DFT results

- MoP(101̄0)/SrO(100): r²SCAN+rVV10 d_min (film–substrate) 3.06 Å, dipole potential step across the interface 1.67 eV
- vertical In2Se3-oct/SnS heterostructure of monolayers: r²SCAN+rVV10 (remark: unreliable, as it has next to no gap) interlayer binding energy 17.8 meV/Å^2, interlayer distance d 3.29 Å, interlayer dipole step 0.736 eV
- SrNb₂O₆(010)/CuGaS₂(110): r²SCAN+rVV10 with HSE06 band edges band offset VBM(SrNb₂O₆) − VBM(CuGaS₂) -2.87 eV, band offset CBM(SrNb₂O₆) − CBM(CuGaS₂) -0.546 eV
- vertical MoSe₂/Cu₂WS₄ heterostructure of monolayers: r²SCAN+rVV10 interlayer binding energy 14.4 meV/Å^2, interlayer distance d 3.34 Å, interlayer dipole step -0.0222 eV
- TiB(101) contact to SrN₂O₆(100): r²SCAN+rVV10 with HSE06 band edges (remark: this method failed a lab check: a barrier's change between two metals on one substrate) electron barrier height 0.664 eV, hole barrier height 5.12 eV
- Pd(110)/CdTe(110): r²SCAN+rVV10 d_min (film–substrate) 2.60 Å, dipole potential step across the interface 0.635 eV
- vertical InOBr/In2Se3-oct heterostructure of monolayers: r²SCAN+rVV10 with HSE06 band edges band offset CBM(InOBr) − CBM(In₂Se₃-oct) 1.08 eV
- BaF₂(111) covered by Mo(110): r²SCAN+rVV10 with HSE06 band edges electron barrier height 3.17 eV
- In₀.₁₈₇₅Al₀.₁₂₅Ga₀.₆₈₇₅As–In₀.₁₂₅Ga₀.₈₇₅As₀.₈₁₂₅Sb₀.₁₈₇₅ heterointerface, coherently strained to (001)-oriented GaAs: HSE06 with spin–orbit coupling band offset CBM(In₀.₁₂₅Ga₀.₈₇₅As₀.₈₁₂₅Sb₀.₁₈₇₅) − CBM(In₀.₁₈₇₅Al₀.₁₂₅Ga₀.₆₈₇₅As) -0.0285 eV, band offset VBM(In₀.₁₈₇₅Al₀.₁₂₅Ga₀.₆₈₇₅As) − VBM(In₀.₁₂₅Ga₀.₈₇₅As₀.₈₁₂₅Sb₀.₁₈₇₅) -0.323 eV, calculated band gap Eg of In₀.₁₈₇₅Al₀.₁₂₅Ga₀.₆₈₇₅As 1.23 eV, calculated band gap Eg of In₀.₁₂₅Ga₀.₈₇₅As₀.₈₁₂₅Sb₀.₁₈₇₅ 0.878 eV
- Y₂BiO₂(103)/rhombohedral BaTiO₃(112̄0): r²SCAN+rVV10 d_min (film–substrate) 2.03 Å, dipole potential step across the interface -0.00309 eV
- Re(0001)/BeSe(111)A: r²SCAN+rVV10 d_min (film–substrate) 2.37 Å, dipole potential step across the interface 1.44 eV
- GaP(111)B/MgBr₂(0001): r²SCAN+rVV10 with HSE06 band edges band offset VBM(GaP) − VBM(MgBr₂) 3.61 eV, band offset CBM(GaP) − CBM(MgBr₂) 0.367 eV